DFT results

Sr2HfRuO6 (strontium hafnium ruthenium oxide) (C2/m, No. 12)
functional: MS2
net magnetic moment μ: 0.2 μB/atom

2H-copper(I) gallium oxide, (0001) in-plane biaxial strain of +3%
functional: AM05
computed electronic band gap: 0.8 eV
expt.: unstrained CuGaO2 (delafossite): optical gap = 3.6 eV (direct absorption edge)

fcc elemental iron
functional: PBEsol
remark: not the ground state
near-Fermi-level density of states (DOS, window half-width ≈ 0.2 eV): 1.637 states/eV per atom
mean Fermi velocity ⟨v_F⟩: 3.778 10⁵ m/s
spin polarization ratio near the Fermi energy: -8.26 %
maximum local spin moment: 0.415 μ_B
expt.: ordered moment = 0.7 μB (γ, for Fe, neutron diffraction)

HfZrRe2Si2 (hafnium zirconium rhenium silicide) (Amm2, No. 38)
functional: PET-OMAD-S (machine-learned potential)
Hill-averaged shear modulus G_H: 129.0 GPa
isotropic Young's modulus in the Voigt–Reuss–Hill (VRH) scheme: 321.4 GPa

CaPbV2O6 (calcium lead vanadium oxide) (Amm2, No. 38)
functional: r2SCAN
net magnetic moment μ: 0.0 μB/atom

Pb3GeO4 (Cm, No. 8)
functional: rev-vdW-DF2
average distance from the Pb site to its 4 nearest neighbors: 2.428 Å

NiAs-type chromium monoantimonide
functional: LDA
near-Fermi-level density of states (DOS, window half-width ≈ 0.2 eV): 0.644 states/eV per atom
mean Fermi velocity ⟨v_F⟩: 4.121 10⁵ m/s
spin polarization ratio near the Fermi energy: 20.14 %
maximum local spin moment: 2.461 μ_B
expt.: ordered moment = 2.7 μB (B8_1 (NiAs type), for Cr, given as 2S, below Neel point, neutron diffraction)

MgZnO2 (magnesium zinc oxide) (P3m1, No. 156), uniaxial strain ∥ [0001]: +3%
functional: PBEsol
lowest zone-centre optic mode frequency (negative when imaginary): 126.8 cm⁻¹
relative permittivity ε_r (electronic contribution, averaged over directions): 3.817

LuCu2Tl (Fm-3m)
functional: vdW-DF-cx
elastic stiffness constant C44: 69.19 GPa
Voigt-Reuss-Hill Poisson ratio ν_VRH: 0.316
isotropic aggregate V_P: 3.709 km/s
transverse acoustic velocity v_T in polycrystalline form: 1.926 km/s
elastic-constant Debye temperature T_D: 248.2 K

Ti-Ta-W-Al compound TiTa2WAl8 (Imm2, No. 44)
functional: PBEsol
near-Fermi-level density of states (DOS, window half-width ≈ 0.4 eV): 0.519 states/eV per atom

Mn-Co-Ni-Al compound MnCoNiAl (P4mm, No. 99)
functional: PBEsol
V/N: 12 Å³ per atom

Ga2AlBN4 (Pm), -1% biaxial strain in the (001) plane
functional: LDA
E(ε) − E(0): 2.945 meV/atom
avg. in-plane stress (+ = tension): -5.051 GPa